| formula | space group | case | method | remark | result |
|---|---|---|---|---|---|
| Ta2NbWRu2 | Cmmm | uniaxial strain ∥ [001]: -1.5% | PET-OMAD-S (machine-learned potential) | - | average volume per atom 15.8 Å³ per atom |
| Cd3S2Se | Immm | - | PBEsol | - | average volume per atom 20.6 Å³ per atom |
| Sr2HgO2Cl2 | C2/m | (001) in-plane biaxial strain of +1%, no out-of-plane cell relaxation | r²SCAN | without LO-TO splitting | ω_max(Γ) 603 cm^-1 |
| Ca2H3Br | P-3m1 | - | DD-RSH-CAM | - | calculated electronic band gap 3.41 eV |
| SrPt6B2 | P6/mmm | - | SevenNet-0 (machine-learned potential) | - | bulk elastic modulus 152 GPa |
| Ba2Cu2STeSe | Cm | (001)-plane biaxial strain: +2% | PET-MAD-S 1.6 (machine-learned potential) | - | average volume per atom 26.5 Å³ per atom |
| BaFeO3 | Pm-3m | -0.75% biaxial strain in the (001) plane | PBEsol+DMFT | - | largest lasting magnetic moment of any d shell in the paramagnetic regime 3.738 μB; maximum instantaneous local moment of a d shell 3.902 μB |
| L12 HfPt3 | Pm-3m | - | r²SCAN | - | N(E) within ~0.2 eV of EF 0.059 states/eV per atom |